Calculated properties

At the level of a mean-field microkinetic model on r2SCAN+rVV10//rev-vdW-DF2 (worse than guessing on published processes), two-step thermal ALD of NiSi (Ni(Me-amd)2 pulse, then SiH3N(CH3)2 pulse) on Ni/Si-terminated NiSi(010) in the b < a < c axis setting (doses: 10 Pa for 2 s then 100 Pa for 10 s, with 5 s purges, Me-amd: N,N'-dimethylacetamidinate) (remark: this model missed its lab check; growth from the precursor alone may be false; the precursor already loosens a ligand as it lands; the model has no sink for the precursor's carbon, so any that stays limits growth; saturation is unsure, as dense layers rebuild the surface; unlimited, CVD-like growth from an endless supply of gas, off the film's composition, with solid C favoured; the amount may depend on the film's assumed reach) shows a net areal density of Ni atoms added per cycle at 300 °C of 69 atoms/nm², a net areal density of Si atoms added per cycle at 300 °C of 140 atoms/nm², a net areal density of Ni atoms added per cycle at 400 °C of 1300 atoms/nm² and a net areal density of Si atoms added per cycle at 400 °C of 2500 atoms/nm². At the RPBE//r2SCAN+rVV10 level, the etch step (*CH2)Si(CH3)3 + HCl(g) → *CH3 + SiCl(CH3)3(g) (HCl breaking the last Si-C back bond) on hydroxylated (101) face of α-cristobalite (SiO2) bearing 4.9 Q³ silanols per nm² (lateral cell size: 1.63 nm²) (remark: not checked against measurements) shows an E_ads of the reactant (negative if bound) of -0.01 eV, an energy of reaction for infinitely separated reactants and products of -1.32 eV, an energy of reaction for the most favourable site examined, with reactants and products at infinite separation of -1.36 eV, a reaction energy from separated reactants to adsorbed products of -1.20 eV and an energy required to desorb the volatile reaction product of -0.13 eV. At the LDA level, AbC BaC-stacked HfSSe on HfS2, with HfSSe ordered Se-Hf-S from the bottom (stacking listed bottom to top, anions in uppercase, layers strained to a common in-plane lattice constant) (remark: not checked against measurements) shows a stacking energy with respect to AbC AcB of 4.55 meV per unit cell, a distance from the top atomic plane of the lower layer to the bottom atomic plane of the upper layer of 2.942 Å, a potential step (top vacuum minus bottom vacuum) of -63.3 mV, an interlayer shear mode of rigid layers of 12.7 cm^-1 and a layer-breathing mode (LBM) frequency for rigid layers of 31.1 cm^-1. According to r²SCAN, the V_Ir–Ar complex in IrO2 [P42/mnm] (nearest neighbors of Ar: 6 O) has a minimum Ar-O distance of 2.18 Å and an off-center displacement of Ar from the vacancy at the nearest ideal Ir site of 0.52 Å. According to r2SCAN+rVV10 with HSE06 band edges, Nb on In's site in zinc-blende InSb [F-43m] (in the growth that favours it most, with chemical potentials relative to the elements of -0.46 eV for Nb and -0.12 eV for In) (remark: an unsure finite-size correction; a lower state may be missing; not checked against measurements) has a defect formation energy at the valence band maximum (q = +1) of 2.20 eV. According to r2SCAN+rVV10 on rescaled r2SCAN geometries, the V_Ti–O complex in Ti2CN [I41/amd] (O coordinated to 5 Ti, host C in off-lattice positions, vacancy formation energy included, O referenced to O2 gas and removed Ti to elemental Ti) (remark: not checked against measurements) has a solution energy without ZPE correction of 2.22 eV and a solution energy including r2SCAN zero-point energy of 2.24 eV. According to r²SCAN, the (100) surface of BP [F-43m] (18.1 Å slab, cut between atomic planes 1.13 Å apart, with P outermost on one side and B on the other, reconstructed in a cell of 3.21 × 6.41 Å, on the side cut with B outermost, for the outermost B atom) (remark: may depend on the slab's thickness) has a net Bader charge of 0.65 e and a shortest B-B interatomic distance of 1.648 Å. At the G0W0@ωB97X-D3(BJ)//ωB97X-D3(BJ) level, gaseous MgCpBr (name: bromo(cyclopentadienyl)magnesium) (remark: not checked against measurements) shows an electron binding energy of occupied level 2, numbered downward from the highest with degenerate levels taken together of 10.3 eV, an electron binding energy of occupied level 3, numbered downward from the highest with degenerate levels taken together of 11.3 eV, an electron binding energy of occupied level 4, numbered downward from the highest with degenerate levels taken together of 13.6 eV, an electron binding energy of occupied level 5, numbered downward from the highest with degenerate levels taken together of 14.1 eV, an electron binding energy of occupied level 6, numbered downward from the highest with degenerate levels taken together of 14.2 eV and an electron binding energy of occupied level 7, numbered downward from the highest with degenerate levels taken together of 18.0 eV. At the ωB97M-V/C-PCM//B3LYP-D4 level, the conversion of H2O2 and Ti(OH)(OSiH3)3 to Ti(OH)(OOH)(OSiH3)2 and SiH3(OH) in an aqueous medium (pure water as a continuum only, non-dissociated solutes at 1 mol/L) (remark: checked against only a few measurements) shows a Gibbs free energy of reaction at 25 °C of 14.9 kJ/mol. According to LC-ωPBE-D3(BJ)/SMD//B3LYP-D4 with no outer waters and a literature proton hydration energy, the reaction [Sr(C6H4O2)(H2O)6] + H2O ⇌ [Sr(C6H4O2)(OH)(H2O)6]⁻ + H⁺ in aqueous solution (ligand, in any protonation state: catecholate) (remark: the same calculation in ωB97M-V/SMD missed its lab check; the method's mean absolute error on like measurements is 4.1 log units) has a −log₁₀ K_a (T = 25 °C) of 19.5. According to binary-encounter-Bethe (BEB) theory on G0W0 levels//ωB97X-D3(BJ), gaseous ZnMePh (name: methyl(phenyl)zinc) (remark: not checked against measurements) has a total cross section for ionization by electron impact at 10 eV of 0.421 Å², a total cross section for ionization by electron impact at 12 eV of 1.49 Å², a total cross section for ionization by electron impact at 15 eV of 3.81 Å², a total cross section for ionization by electron impact at 20 eV of 8.11 Å², a total cross section for ionization by electron impact at 30 eV of 14.3 Å² and a total cross section for ionization by electron impact at 50 eV of 19.3 Å². At the r2SCAN on HSE06 geometries level, Os_Al in wurtzite AlN [P63mc] (charge -1, spin 1, about C3v symmetry, nucleus: N with 4 Al at 1.88 to 1.90 Å, 3.61 Å from the atom with the most spin, mean of 3 alike) (remark: in a test radical the isotropic part was over 25% off the all-electron value) shows an a_iso(¹⁴N) of 1.43 MHz and a ¹⁴N dipolar HFCC A_dip (A∥ = A_iso + 2A_dip) of 0.27 MHz. According to HSE06-D3(BJ) on r2SCAN+rVV10 geometries, a bilayer of boron phosphide on MoSSe (Se-Mo-S from the bottom) in AbA Ab stacking (stacking listed bottom to top, anions in uppercase, layers strained to a common in-plane lattice constant) (remark: not checked against measurements) has a potential step (top vacuum minus bottom vacuum) of -694.8 mV. According to B3LYP-D4/C-PCM with 12 explicit outer waters, [Mo(C6H5O7)(H2O)3] dissolved in water (octahedral, quartet, ligand bound by 1 alcohol O and 2 carboxyl O, protonated at carboxyl O; ligand, in any protonation state: citrate) has a mean interatomic distance from Mo to the ligand's alcoholic O of 2.057 Å, an average bond distance between Mo and the carboxyl O of the ligand of 2.088 Å, an average Mo–OH₂ bond length of 2.170 Å, a H-bond count with outer waters (solute as donor) of 6 and a number of solute–outer water hydrogen bonds with the solute as acceptor of 7. According to r²SCAN, ScAl3 [Pm-3m] (L1₂, (110) plane, [1-10] shear direction, other stresses zero) has a shear stress (true) at 1.4% applied shear strain of 1.17 GPa, a shear stress (true) at 3.5% applied shear strain of 2.87 GPa, a shear stress (true) at 7% applied shear strain of 5.46 GPa, a shear stress (true) at 10.5% applied shear strain of 7.62 GPa, a shear stress (true) at 14% applied shear strain of 9.26 GPa and a shear stress (true) at 17.5% applied shear strain of 10.1 GPa. According to harmonic transition-state theory on optB88-vdW//rev-vdW-DF2, the reaction Rh(CH2CHCH2)(CO)2* → Rh(CH2CHCH)(CO)2* + H* on Al/Rh-terminated RhAl(110) precovered with 15.8 Al per nm² (1.01 nm² cell) (remark: the same calculation in rev-vdW-DF2 missed its lab check on clean surfaces' barriers; the surface itself rearranges; may be too fast, as any rise to the separated fragments isn't counted) has a log10 k_fwd (s⁻¹) at 200 °C of -6.8, a log10 k_fwd (s⁻¹) at 300 °C of -3.3, a log10 k_fwd (s⁻¹) at 400 °C of -0.9 and a reactive sticking coefficient at 300 °C (log10) of -2.5. At the RPBE on rescaled rev-vdW-DF2 geometries level, subsurface B migration toward the (100) surface of Mo (boron at 1.3 atoms per nm², moving from its lowest energy minimum at depths of 2.15 to 4.3 Å to its lowest at depths up to 2.15 Å) (remark: not checked against measurements; not the effective barrier, as the route passes a lower minimum that would trap the atom) shows an energy of the saddle point relative to the starting site, without zero-point energy of 1.41 eV. At the r²SCAN level, an O atom (bonded to 2 In and 2 Zn at 1.99 to 2.40 Å) in amorphous In-Ga-Zn oxide (In:Ga:Zn = 1:1:4) (defect-free, quenched sample 6) (remark: such values missed their lab check; a learned potential made the glass) shows a ¹⁷O NMR quadrupolar coupling parameter C_Q of -2.45 MHz and an asymmetry parameter η of the electric field gradient tensor of 0.11. At the HSE06 level, Re_Zn in zincite (ZnO) (total magnetization (μB): 1 for q = +4, 2 for q = +3) (remark: an unsure charge correction) shows a (4+/3+) transition level above the valence band of 0.09 eV and a (4+/3+) transition level below the conduction band of 2.45 eV. At the r2SCAN molecular dynamics level, the recoil ejection of H from the surface of initially clean asymmetric-dimer Si(100)-p(2×2) with HBr added to a coverage of 6.8 × 10¹⁴ cm⁻² (single trajectory, H bonded to 1 surface Si atom and 1.61 Å lower than the highest atom, given 4.032 eV of kinetic energy along the outward normal, 1.18 nm² supercell, T = 0 K) shows a height gained by the hydrogen atom after 1.96 fs of 0.54 Å, a height gained by the hydrogen atom after 4.07 fs of 1.07 Å, a height gained by the hydrogen atom after 6.18 fs of 1.51 Å, a height gained by the hydrogen atom after 9.93 fs of 2.02 Å, a height gained by the hydrogen atom after 16.17 fs of 2.52 Å and a height gained by the hydrogen atom after 24.35 fs of 3.06 Å. According to r2SCAN+rVV10, the reaction HCl(g) → HCl(surface, split or whole) on rutile-type GeO2(110) slab with 1.9 HCl per nm² adsorbed on its originally bare surface (in-plane supercell area: 1.07 nm2) (remark: not checked against measurements; sensitive to the slab's thickness) has a mean differential reaction energy over the range from zero to this coverage of -1.84 eV and an average reaction energy from 0.9 per nm² to this coverage of -1.85 eV. According to transition-state theory with Eckart tunneling on PBE0-D3(BJ)//ωB97X-D3(BJ), the gas-phase reaction Mo(MeCp)(CO)(NO) + Si(NH2)(OSiH3)3 → MoH(NHSi(OSiH3)3)(MeCp)(CO)(NO) (second reactant: a molecular model of an amino group on oxide; surface modeled: silicon oxynitride) (remark: not checked against measurements; overstated, as the saddle lies below the reactants; the pair may be trapped as a complex) has a log10 rate constant (cm3 molecule-1 s-1, 100 °C, high-P limit) of -14.0, a log10 rate constant (cm3 molecule-1 s-1, 200 °C, high-P limit) of -14.8, a log10 rate constant (cm3 molecule-1 s-1, 300 °C, high-P limit) of -15.3 and a log10 rate constant (cm3 molecule-1 s-1, 400 °C, high-P limit) of -15.7. According to r2SCAN ΔSCF on HSE06 geometries, a Ga atom (bonded to 3 O at 1.81 to 2.21 Å and 1 N at 1.83 Å; bonded to the added N; 0.2 Å into the amorphous InGaZn4O7 from the interface) at an O vacancy with 2 N in place of 2 O beside it (charge +6; 1.3 Å into the amorphous InGaZn4O7 from the interface) in a stack of amorphous HfO2 on amorphous InGaZn4O7 (remark: atoms' shifts narrowly missed their lab check; one small model of the interface; includes a wider rearrangement of the stack; an unsure alignment; atoms move off their sites; the defect has rebonded away from its first site) has a ΔE_B(Ga 2p) relative to the same atom in the defect-free system of 0.82 eV. According to r2SCAN+rVV10, an isolated Ta adatom on Cu(111) under 3% biaxial tensile strain (remark: this method missed its lab check on metal adatoms) has an adatom adsorption energy, E_ads = E(slab+atom) − E(slab) − E(atom) of -4.112 eV. At the DD-r2SCAN level, the V_Ga-Ca_Ga associate in β-Ga2O3 [C2/m] (on Ga bonded to 4 O at 1.84 Å on average and Ga bonded to 6 O at 2.00 Å on average, magnetization 0 μB per cell at charge -2 and 1 μB per cell at charge -3, not the lowest-energy form at charge -2) (remark: one charge is never the lowest (negative U); may be a broken-symmetry spin state; the pair isn't bound at some charges; an unsure charge correction; such values missed their lab check) shows a 0 K emission peak width (FWHM) for capture of a CBM electron by the -2 charge state of 0.61 eV. According to HSE06 on r2SCAN geometries, a Zn atom (bonded to 4 O at 1.90 to 2.07 Å) in amorphous Ga-Zn-O with Ga:Zn = 1:5 (pristine structure from quench run 7) (remark: such values missed their lab check; a learned potential made the glass) has a C_Q (e²qQ/h) of ⁶⁷Zn of 24.1 MHz. At the r²SCAN level, a regular Si-Si bond plus F near the Si4O5N2-on-Si(001) interface (within non-crystalline Si4O5N2, 0.1 Å from interface no. 2) (remark: one site in one model; a lower state of another sort isn't counted; the defect moves or rebonds away from this site; includes a wider rearrangement of the stack; its depth differs with its charge; not checked against measurements) shows a dissociation energy to release a free F atom with the Fermi level at the CBM of Si (positive if bound) of 4.26 eV. According to r2SCAN+rVV10 on r2SCAN geometries, an interstitial La impurity in hydrogenated silicon carbonitride dielectric (amorphous SiCN:H, [H] = 21 at.%) (energetically preferred site of each cell, arithmetic mean over cells) (remark: not checked against measurements; the glass is a bond-switching model; the guest binds to a flaw of the glass in some cells) has a (+/0) donor level above the valence band of 2.15 eV. At the r²SCAN level, an O atom (bonded to 4 Zn; 2.51 Å from the defect) at interstitial H (charge +1; as a hydroxyl; nearest metals In at 2.5 Å, Zn at 2.6 Å, In at 2.6 Å, Zn at 2.7 Å and Zn at 2.8 Å) in amorphous 2:1:3 indium-gallium-zinc oxide (remark: not checked against measurements; a learned potential made the glass; without the cell's charged background, about 0.2 eV higher per unit of positive charge; with the core hole its sign may differ) shows a ΔE_B(O 1s, initial state) with respect to the pristine-film O average of 0.04 eV and an initial-state oxygen 1s core-electron binding energy minus that of the same atom without the defect of 0.20 eV. According to rev-vdW-DF2//r2SCAN+rVV10, the etch reaction ZnF2(s) + CH3COOH(g) → ZnF(CH3COO)(g) + HF(g) of bulk ZnF2 [P42/mnm] (remark: only r2SCAN+rVV10 has a lab check's verdict) has an overall energy of reaction per atom etched of 2.04 eV. According to HSE06 on r2SCAN geometries, an O atom (bonded to 2 Ga and 1 Zn; 3.10 Å from the defect) at an O vacancy holding one H (charge -1; as H on metal; the missing O was bonded to 1 Ga and 3 Zn; nearest metals Zn at 1.5 Å, Ga at 1.7 Å, Zn at 2.0 Å, Zn at 2.3 Å and Ga at 3.4 Å) in amorphous In-Ga-Zn oxide (In:Ga:Zn = 1:3:6) (remark: such values missed their lab check; a learned potential made the glass; metals trap two of the electrons, and in HSE06 such forms are almost never as stable as charge +1; the sign means little, as η is near 1) has a ¹⁷O NMR quadrupolar coupling parameter C_Q of 4.67 MHz. At the PBEsol level, As substituting for Si at the coincidence interface of B20 CoSi(001) with Ti(0001) (1 solute per 1.15 nm², 6:15 surface unit cell match, twist angle 0°, Ti strain 3.4% and -0.5%) (remark: not checked against measurements; an idealized interface, with no sites tried inside the Ti; the partner has distorted; a lower structure may exist; a lower, rearranged form isn't counted; the interface was relaxed in a higher electronic state) shows an energy of the solute at its most stable segregation site minus that on a substitutional site in bulk CoSi of -0.93 eV.